Calculated properties

HISS+SOC gives USOCl2 (space group No. 160) a calculated electronic band gap of 3.47 eV.
PBEsol predicts that Al2MnWO8 (space group No. 65) has a bulk modulus of 216 GPa.
MS1 predicts that the (110) surface of YSc8 (space group I4/mmm) (20.7 Å film) has a calculated electronic band gap of 0.00 eV.
GW (G0W0@PBE) gives MgCdPbHgSe4 (space group No. 82) a calculated electronic band gap of 1.78 eV.
WC predicts that AuAg4Al (space group No. 65) has an E_f of -0.13 eV/atom.
PBEsol predicts that MoAs2 (space group Cmc21) has an E_f of -0.27 eV/atom.
r²SCAN predicts that ZrPdNiSn (space group No. 216) has an atomic volume of 16.7 Å³/atom.
PBEsol predicts that Rb2O4ICl (space group No. 12) has an average electron effective mass of 0.99 m₀.
r²SCAN predicts that Mn substituting for Co (next to 4 Co and 8 Pt) in FeCo3Pt4 (space group I4/mmm) (1 in 12) has a density of states within about 0.4 eV of the Fermi energy of 0.600 states/eV per atom, a spin polarisation in the vicinity of the Fermi level of -48.77 %, a total magnetization of the cell of 44.68 μB and a highest spin moment of any atom of 3.825 μB.
HSE06 gives TaNbC2 (space group P4/nmm) (remark: doubtful: it includes the strain energy of another functional's geometry) an E_f of -0.72 eV/atom.
HSE06 gives an Au_{Pd} center (next to 3 Pb and 6 Yb) in YbPdPb (space group No. 189) (doped with 11.1% gold) a density of states within about 0.4 eV of the Fermi energy of 0.440 states/eV per atom.
sX-LDA predicts that the (11-20) surface of AcTlSe2 (space group R-3m) (9.0 Å film) has a calculated electronic band gap of 2.10 eV.
r²SCAN gives Ag2CuSnTe4 (space group No. 121) an E_f of -0.14 eV/atom.
r²SCAN gives a Hf_{Zr} center in ScZr2Al (space group No. 123) (doped with 6.25% hafnium) a lattice parameter a of 4.372 Å, a unit-cell parameter c of 4.382 Å, an average of the 12 shortest interatomic distances from the doping site of 3.085 Å and a relative variation of the volume per atom of -0.189 %.
r²SCAN+D3(BJ)-ATM gives Al3BN2P2 (11-20) (space group No. 156) (film 6.6 angstroms in thickness) an EA of 3.30 eV.
PBEsol gives a (010) slab of Pt5Ni (roughly 12 Å in thickness, outermost Pt sites occupied by Pd) (remark: doubtful) a magnetic moment of 0.27 Bohr magnetons per atom.